DFT results

- CoNiCu intermetallic (P4/nmm, #129): PBEsol volume 11 Å³ per atom